DFT results

With LAK on r2SCAN geometries, we obtain for an O atom (bonded to 1 In and 2 Ga; 2.62 Å from the defect) at an O vacancy (charge 0; the missing O was bonded to 1 In, 2 Ga and 1 Zn; nearest metals Zn at 1.5 Å, Ga at 1.7 Å, Ga at 2.3 Å, In at 2.4 Å and Ga at 3.7 Å) in low-density amorphous structure of InGaZnO4 at 5.53 grams per cubic centimetre (remark: such values missed their lab check; a learned potential made the glass) a C_Q (e²qQ/h) of ¹⁷O of 5.75 MHz.